## (111) surface of silicon with every outermost atom terminated by a single hydrogen atom, etch step (*Si)SiH2(OH) + H2O(g) → *SiH + SiH2(OH)2(g) (H2O breaking the last Si-Si back bond), simulation cell of 1.15 nm²
rev-vdW-DF2//r2SCAN+rVV10 results
remark: r2SCAN+rVV10 missed its lab check on barriers
activation energy from the adsorbed state: 1.34 eV
E(TS) − E(separated reactants): 0.97 eV
energy barrier for the back reaction from the adsorbed product complex: 1.81 eV

## a-InGaZnO4 surface, OH coverage 6.9 nm⁻², reaction O-BCl2* + H2O → O-BCl(OH)* + HCl (co-reactant's ligand exchange; following O-H* + BCl3 → O-BCl2* + HCl; the grafted B is bonded to one O and one OH of the surface), A = 1.16 nm² per surface cell
HSE06-D3(BJ)//r2SCAN+rVV10 results
remark: r2SCAN+rVV10 missed its lab check on barriers; one patch of a glass that a learned potential made; the barrier may be largely the molecule's release from another site; the saddle covers only part of the step; the saddle may be that of another motion
activation energy from the adsorbed state: 0.47 eV
apparent activation energy (TS relative to the separated reactants): -0.52 eV
max(Ej − Ei) over all states i and later states j of the reaction path, including the desorbed state: 1.09 eV

## amorphous TiO2 with 4.1×10¹⁴ OH/cm², reaction O-H* + Hf(NO3)4 → O-Hf(NO3)3* + HNO3, A = 1.46 nm² per cell
ωB97M-V//r2SCAN+rVV10 results
remark: r2SCAN+rVV10 missed its lab check on barriers; one patch of a glass that a learned potential made
activation barrier from the adsorbed state: 0.84 eV
apparent barrier (transition state vs. separated reactants): -1.01 eV

## bare TiN(100), reaction MoCl5 → MoCl4* + Cl* at a full inhibitor layer of butanal (bound by butanal → C4H7O* + ½ H2; 5.6 per nm²), less one molecule per cell,, 1.78 nm² cell
r2SCAN+rVV10 results
remark: not checked against measurements; from a constrained structure, not a true saddle; its electronic state is in doubt; the adsorbed precursor is ionized, so this holds only at about one per cell
activation barrier from the adsorbed state: 0.36 eV

## α-cristobalite SiO2(101) with 4.9 single silanols per nm², reaction O-H* + Ir(MeCp)(chd) → O-Ir(chd)* + MeCpH (first ligand exchange; chd = 1,3-cyclohexadiene), 1.63 nm² cell
rev-vdW-DF2//r2SCAN+rVV10 results
remark: r2SCAN+rVV10 missed its lab check on barriers
activation energy from the adsorbed state: 1.41 eV
apparent activation energy (TS relative to the separated reactants): 0.62 eV
reverse barrier height with respect to the products in their adsorbed state: 0.57 eV
max(Ej − Ei) over all states i and later states j of the reaction path, including the desorbed state: 2.21 eV

## hydroxyl-terminated α-Al2O3(0001), 15.3 bridging OH per nm², reaction O-AlMe2* + O3 → O-AlMe(CH2-OOOH)* (oxidant's insertion; following O-H* + AlMe3 → O-AlMe2* + CH4; the grafted Al is bonded to one O and one OH of the surface), A = 1.37 nm² per surface cell
r2SCAN+rVV10 results
remark: not checked against measurements; a higher saddle may lie on the way; an electron probably moves on adsorption; its electronic state is in doubt; one determinant describes ozone poorly; the surface has already gained unpaired spins
activation energy from the adsorbed state: 0.95 eV
max(Ej − Ei) over all states i and later states j of the reaction path: 0.95 eV

## amorphous Ta2O5 with 4.7×10¹⁴ OH/cm², reaction OH* + BuSH → SBu* + H2O (BuSH = butanethiol), A = 1.27 nm² per cell
ωB97M-V//r2SCAN+rVV10 results
remark: r2SCAN+rVV10 missed its lab check on barriers; a lower path may exist; one patch of a glass that a learned potential made; the slab has a lower form
activation barrier from the adsorbed state: 1.31 eV
apparent barrier (transition state vs. separated reactants): 0.00 eV

## clean Si(001)-2×1 having a lone tin atom in the subsurface position just under the site, reaction Si2H6(g) → Si2H5* + H* (dissociative adsorption) at the two atoms of one dimer (bare Si and bare Si), A = 2.36 nm² per surface cell
RPBE//r2SCAN+rVV10 results
remark: r2SCAN+rVV10 missed its lab check on barriers
activation energy from the adsorbed state: 0.08 eV
apparent activation energy (TS relative to the separated reactants): 0.26 eV
reverse barrier: 1.84 eV
max(Ej − Ei) over all states i and later states j of the reaction path: 0.26 eV

## otherwise hydrogen-covered Al0.25Ga0.75N(0001) surface, reaction NH2* + H* → NH3(g) (recombinative desorption) at two neighbouring top atoms (Ga-NH2 and Ga-H), three out of four top-layer atoms carry H, 1.04 nm² simulation cell
r2SCAN+rVV10 results
remark: this method missed its lab check on barriers; one random arrangement of the alloy; the surface rearranged as it relaxed
activation energy: 1.60 eV
reverse barrier height with respect to the products in their adsorbed state: 0.49 eV
max(Ej − Ei) over all states i and later states j of the reaction path, including the desorbed state: 2.91 eV

## otherwise clean GaAs(111)A-2×2, reaction AsH3(g) + CH3* → AsH2* + CH4(g) (exchange with a surface group; the molecule's H atom bonds to the surface group's C atom, and the rest of the molecule stays on the surface) at a surface Ga atom, neighbouring As capped by H, 1.66 nm² simulation cell
RPBE//r2SCAN+rVV10 results
remark: not checked against measurements
activation energy from the adsorbed state: 1.11 eV
apparent activation energy (TS relative to the separated reactants): 1.11 eV
reverse barrier height with respect to the products in their adsorbed state: 1.90 eV

## hydroxylated monoclinic ZrO2(-111), with 4.5 bridging OH per nm², reaction RuCp2 → Ru(C5H5)* + C5H5* (RuCp2 = bis(cyclopentadienyl)ruthenium), 1.33 nm² cell
optB88-vdW//r2SCAN+rVV10 results
remark: r2SCAN+rVV10 missed its lab check on barriers; the saddle may be that of another motion
activation barrier from the adsorbed state: 2.10 eV
apparent barrier (transition state vs. separated reactants): 1.19 eV

## β-Si3N4(0001) with 6.0 × 10¹⁴ NH2/cm² and 6.0 × 10¹⁴ NH/cm², etch step (*N)SiF3 + MeOH(g) → *NH + SiF3(OCH3)(g) (MeOH breaking the last Si-N back bond; once the site has reacted with 2 HF; the site also has a dative bond), simulation cell of 1.50 nm²
HSE06-D3(BJ)//r2SCAN+rVV10 results
remark: r2SCAN+rVV10 missed its lab check on barriers; the reference surface relaxed to a lower form
activation energy from the adsorbed state: 1.06 eV
E(TS) − E(separated reactants): 0.50 eV
energy barrier for the back reaction from the adsorbed product complex: 1.48 eV

## bare Cu(111), reaction MoCp2H2 → MoH2(C5H5)* + C5H5* (MoCp2H2 = bis(cyclopentadienyl)dihydridomolybdenum), 0.88 nm² cell
r2SCAN+rVV10 results
remark: this method missed its lab check on barriers; a higher saddle may lie on the way; the saddle covers only part of the step
activation barrier from the adsorbed state: 0.92 eV
apparent barrier (transition state vs. separated reactants): -0.51 eV

## Si0.5Ge0.5(100) (2×1) reconstruction with one F on each atom of the dimers, etch step (*Si)2GeF2 + F(g) → (*Si)GeF3 + *Si• (F• breaking the Ge-Si back bond, from the Ge side; once the site has reacted with 1 F2), site with one Ge atom initially bonded to two F (1.72, 1.77 Å) and two Si (2.39, 2.40 Å), 1.22 nm² surface cell
rev-vdW-DF2//r2SCAN+rVV10 results
remark: r2SCAN+rVV10 missed its lab check on barriers; a barrierless path may exist; a lower path may exist; its electronic state is in doubt; one random arrangement of the alloy; semilocal DFT tends to lower or remove radicals' barriers; the etchant has already bound at the start; the path was followed in a higher electronic state; the saddle may be that of another motion
reaction barrier with respect to the path's starting point: 0.35 eV

## clean Mo(110), reaction benzotriazole → C6H4N3* + H* (by C-H scission), A = 1.12 nm² per cell
RPBE//r2SCAN+rVV10 results
remark: r2SCAN+rVV10 missed its lab check on barriers
activation barrier from the adsorbed state: 0.77 eV
apparent barrier (transition state vs. separated reactants): -0.62 eV

## hydroxylated rutile SnO2(110) with terminal OH at 4.7 nm⁻² and bridging OH at 4.7 nm⁻², reaction O-H* + GaEt3 → O-GaEt2* + C2H6 (first ligand exchange), A = 1.29 nm² per surface cell
RPBE//r2SCAN+rVV10 results
remark: r2SCAN+rVV10 missed its lab check on barriers; other bonds change too; sensitive to the slab's thickness
activation energy from the adsorbed state: 0.73 eV
apparent activation energy (TS relative to the separated reactants): 1.14 eV
reverse barrier height with respect to the products in their adsorbed state: 2.10 eV
max(Ej − Ei) over all states i and later states j of the reaction path, including the desorbed state: 1.14 eV